Formula & System & Theory & Remark & Result \\
\hline
amorphous In-Ga-Zn-O (In:Ga:Zn = 3:1:2) & Ga atom (bonded to 5 O; to 4 O without the defect; 3.27 Å from the defect) at an O vacancy (charge +2; the missing O was bonded to 2 In, 1 Ga and 1 Zn; nearest metals In at 2.1 Å, In at 2.3 Å, Ga at 2.4 Å, Zn at 2.9 Å and Ga at 3.3 Å) & LAK on r²SCAN geometries & such values missed their lab check; a learned potential made the glass; includes a lasting rearrangement of the glass; the sign means little, as η is near 1 & ⁷¹Ga quadrupolar coupling constant C_Q -23.5 MHz \\
amorphous InGaZnO$_{4}$ with a low mass density of 4.75 g cm⁻³ & Ga atom (bonded to 4 O; 2.83 Å from the defect) at interstitial H (charge -1; as a hydroxyl; nearest metals In at 2.7 Å, In at 2.8 Å, In at 2.8 Å, Ga at 2.8 Å and Ga at 2.9 Å) & LAK on r²SCAN geometries & such values missed their lab check; a learned potential made the glass; it may ionize in a larger cell; metals trap two of the electrons, and in HSE06 such forms are almost never as stable as charge +1; includes a lasting rearrangement of the glass; the sign means little, as η is near 1 & ⁷¹Ga quadrupolar coupling constant C_Q 16.7 MHz \\
amorphous InGaO_x (In/Ga = 1/5) & Ga atom (bonded to 5 O at 1.87 to 1.99 Å), pristine structure from quench run 2 & r2SCAN & such values missed their lab check; a learned potential made the glass & ⁷¹Ga quadrupolar coupling constant C_Q 16.6 MHz; EFG tensor asymmetry 0.63 \\
amorphous-phase Ga$_{2}$O$_{3}$ & Ga atom (bonded to 5 O; 2.96 Å from the defect) at an O vacancy (charge +2; the missing O was bonded to 3 Ga; nearest metals Ga at 2.4 Å, Ga at 2.4 Å, Ga at 3.0 Å, Ga at 3.2 Å and Ga at 3.5 Å) & r2SCAN & such values missed their lab check; a learned potential made the glass; includes a lasting rearrangement of the glass & ⁷¹Ga quadrupolar coupling constant C_Q 37.8 MHz; EFG tensor asymmetry 0.17 \\
amorphous In-Ga-Zn-O (In:Ga:Zn = 2:1:1) & Ga atom (bonded to 4 O at 1.78 to 1.88 Å), pristine structure from quench run 5 & r2SCAN & such values missed their lab check; a learned potential made the glass & ⁷¹Ga quadrupolar coupling constant C_Q -18.2 MHz; EFG tensor asymmetry 0.88 \\
amorphous In-Ga-Zn-O (In:Ga:Zn = 2:3:1) & Ga atom (with a share of the trapped electrons; neighbours O at 1.83, 1.87 and 1.90 Å; nearest metal Ga at 2.59 Å; 1.48 Å from the defect) at an O vacancy (charge 0; the missing O was bonded to 1 In and 2 Ga; nearest metals Ga at 1.5 Å, Ga at 1.5 Å, In at 2.3 Å, Ga at 2.7 Å and Ga at 3.5 Å) & LAK on r²SCAN geometries & such values missed their lab check; a learned potential made the glass & ⁷¹Ga quadrupolar coupling constant C_Q 4.9 MHz; EFG tensor asymmetry 0.86 \\
amorphous In-Ga-Zn oxide (In:Ga:Zn = 5:1:6) & Ga atom (bonded to 4 O at 1.79 to 1.89 Å), defect-free, quenched sample 3 & HSE06 on r²SCAN geometries & such values missed their lab check; a learned potential made the glass & ⁷¹Ga quadrupolar coupling constant C_Q 32.1 MHz \\
amorphous In-Ga-Zn-O (In:Ga:Zn = 2:2:1) & Ga atom (bonded to 5 O; 3.86 Å from the defect) at interstitial H (charge +1; as a hydroxyl; nearest metals Ga at 2.5 Å, In at 2.7 Å, Ga at 2.8 Å, Zn at 2.8 Å and In at 2.9 Å) & r2SCAN & such values missed their lab check; a learned potential made the glass & ⁷¹Ga quadrupolar coupling constant C_Q -4.1 MHz; EFG tensor asymmetry 0.71 \\
amorphous In-Ga-Zn-O (In:Ga:Zn = 1:4:1) & Ga atom (with a share of the trapped electrons; neighbours O at 1.86, 1.91 and 1.97 Å; nearest metal Ga at 2.44 Å; 1.61 Å from the defect) at an O vacancy holding one H (charge -1; as H on metal; the missing O was bonded to 3 Ga; nearest metals Ga at 1.5 Å, Ga at 1.6 Å, Ga at 2.1 Å, Ga at 2.7 Å and Ga at 3.4 Å) & r2SCAN & such values missed their lab check; a learned potential made the glass; metals trap two of the electrons, and in HSE06 such forms are almost never as stable as charge +1 & ⁷¹Ga quadrupolar coupling constant C_Q -27.6 MHz; EFG tensor asymmetry 0.77 \\
amorphous In-Ga-Zn-O (In:Ga:Zn = 1:3:6) & Ga atom (bonded to 4 O; 2.82 Å from the defect) at interstitial H (charge -1; as a hydroxyl; nearest metals Zn at 2.5 Å, Zn at 2.6 Å, Zn at 2.7 Å, Ga at 2.8 Å and Ga at 2.8 Å) & HSE06 on r²SCAN geometries & such values missed their lab check; a learned potential made the glass; metals trap two of the electrons, and in HSE06 such forms are almost never as stable as charge +1 & ⁷¹Ga quadrupolar coupling constant C_Q 16.1 MHz \\
amorphous Ga-Zn oxide (Ga:Zn = 1:1) & Ga atom (bonded to 5 O at 1.90 to 2.03 Å), defect-free, quenched sample 1 & LAK on r²SCAN geometries & such values missed their lab check; a learned potential made the glass & ⁷¹Ga quadrupolar coupling constant C_Q 7.1 MHz \\
amorphous In-Ga-Zn-O (In:Ga:Zn = 3:1:1) & Ga atom (bonded to 4 O at 1.84 to 1.88 Å), pristine structure from quench run 3 & HSE06 on r²SCAN geometries & such values missed their lab check; a learned potential made the glass & ⁷¹Ga quadrupolar coupling constant C_Q -18.3 MHz \\